Computed values

When CH₂/Mo(110), clean surface (molecular adsorbate, areal density 0.89 nm⁻²) is calculated with vdW-DF2, the shortest bond from adsorbate C to surface Mo is 2.24 Å.